First-principles data

At the r2SCAN level, a dilute Zn solute in molybdenum zinc silicide Mo₂₄ZnSi₇ in Im-3 shows an enthalpy of solution of the dopant of -0.22 eV, an enthalpy of solution of the dopant at saturation of -0.12 eV, an impurity relaxation volume Ω_rel of 1.2 Å³ and a dopant–vacancy binding energy of -0.09 eV. At the r2SCAN level, a dilute Ge solute in tungsten molybdenum germanide W₇Mo₂₄Ge in Fm-3m shows an enthalpy of solution of the dopant of 0.07 eV, an enthalpy of solution of the dopant at saturation of 0.69 eV, an impurity relaxation volume Ω_rel of -1.9 Å³ and a dopant–vacancy binding energy of 0.43 eV. At the r2SCAN level, a dilute Si solute in Nb₁₅SiB₁₆ in Cmm2 (remark: with the Si on B) shows an enthalpy of solution of the dopant of -0.23 eV, an enthalpy of solution of the dopant at saturation of 0.98 eV, an impurity relaxation volume Ω_rel of 7.7 Å³ and a dopant–vacancy binding energy of 0.73 eV. According to r2SCAN, a dilute Ga solute in platinum gallium germanide Pt₁₁GaGe₂₄ in P2/m (remark: with the Ga on Ge) has an enthalpy of solution of the dopant of -0.06 eV, an enthalpy of solution of the dopant at saturation of 0.37 eV, an impurity relaxation volume Ω_rel of 0.9 Å³ and a dopant–vacancy binding energy of 0.38 eV.